crystal, case, functional, remark, result
a free-standing (010) film of 6 cation layers cut from polar orthorhombic (Pca21) ZrO2, "polar axis c, with 1 HF taken up on each face per 27 Å² cell", r²SCAN on r²SCAN+rVV10 geometries, not checked against measurements; the bare film is only metastable, E_ads per HF on the clean slab (negative if exothermic) -2.316 eV
a free-standing (011) film of 4 cation layers cut from polar orthorhombic (Pca21) Hf0.5Zr0.5O2, "polar axis c, Hf and Zr in alternate planes, with 3 H2O taken up on each face and 1 × (H⁺ taken off on the positive face and H⁺ added on the negative face) per 37 Å² cell", LDA on r²SCAN+rVV10 geometries, not checked against measurements; the bare film is only metastable, "energy change per cell on H2O uptake, relative to the bare film (negative if favourable) -11.514 eV"